Calculated properties

- HfTi3Si4 (space group Pmc21), (110) surface, 8.3 Å film: r2SCAN+rVV10 surface energy σ 2.5 J/m2
- (100)-oriented tetragonal SrYSe2F surface (space group No. 129), 6.1 Å film: PET-MAD-S 1.6+D3(BJ) (machine-learned potential) surface energy σ 1.0 J/m2
- (100)-oriented monoclinic Ag4Zn surface (space group No. 12), 9.5 Å film: r2SCAN+SOC (remark: doubtful: it includes the strain energy of another functional's geometry) surface energy σ 1.1 J/m2
- (10-10)-oriented hexagonal Hf5In surface (space group No. 189), 14.1 Å film: HSE06 (remark: doubtful: it includes the strain energy of another functional's geometry) surface energy σ 2.2 J/m2
- (111)-oriented cubic Mg2RuH6 surface (space group No. 225), 7.6 Å film: r2SCAN surface energy σ 0.5 J/m2
- (110)-oriented tetragonal ordered InAs0.5Sb0.5 surface (space group No. 122), 11.2 Å film: PET-OMAD-S (machine-learned potential) surface energy σ 0.5 J/m2
- (11-20)-oriented trigonal CoAl surface (space group No. 156), 6.7 Å film: PET-OMat-S (machine-learned potential) surface energy σ 1.6 J/m2
- (10-10)-oriented hexagonal YbAuSb surface (space group No. 186), 16.1 Å film: r2SCAN+D4+SOC (remark: doubtful: it includes the strain energy of another functional's geometry) surface energy σ 1.1 J/m2
- UGeTe (space group I4/mmm), (100) surface, 4.1 Å film: LDA (remark: doubtful: it includes the strain energy of another functional's geometry) surface energy σ 1.2 J/m2
- (010)-oriented orthorhombic Ag2CuAl2 surface (space group No. 44), 5.6 Å film: r2SCAN surface energy σ 1.3 J/m2
- Ta6Cr5Mn (space group Immm), (001) surface, 6.5 Å film: r2SCAN surface energy σ 2.8 J/m2
- NaLi4NBr2 (space group R-3m), (11-20) surface, 3.8 Å film: HSE06 surface energy σ 0.2 J/m2
- (11-20)-oriented rhombohedral Cd4ZnS4Te surface (space group No. 160), 6.2 Å film: HSE06 surface energy σ 0.3 J/m2
- (001)-oriented tetragonal AuCu3Al2 surface (space group No. 141), 23.0 Å film: EAM (force field) surface energy σ 1.2 J/m2
- (110)-oriented tetragonal Mn2CoZn surface (space group No. 99), 8.0 Å film: r2SCAN (remark: doubtful: it includes the strain energy of another functional's geometry) surface energy σ 1.7 J/m2
- (010)-oriented monoclinic Na2Cu2ZrS4 surface (space group No. 12), 3.7 Å film: r2SCAN surface energy σ 0.4 J/m2